Computed values

Q: What does RPBE give for an isolated Cu adatom on Co(0001) with 25% Pb in the top layer (remark: the added element's arrangement is assumed)?
A: The distance to the nearest Co atom (at the easiest hop's saddle) is 2.34 Å, the height above the clean surface's outermost atom (at the easiest hop's saddle) is 0.98 Å, the Bader charge (at the easiest hop's saddle) is 0.00 e and the magnitude of its Hirshfeld spin moment (at the easiest hop's saddle) is 0.04 μB.